According to r2SCAN, PdAgH (space group P4/mmm) has a ΔHf of -0.08 eV atom⁻¹.